Calculated properties

Task: estimate the r2SCAN's bands fitted to HSE06's (with spin-orbit coupling) result for WSeS [Pnma] (temperature: 300, bands: hse06, carriers: holes, doping: 19).
Answer: band gap of the bands used, in HSE06 with spin-orbit coupling 1.45 eV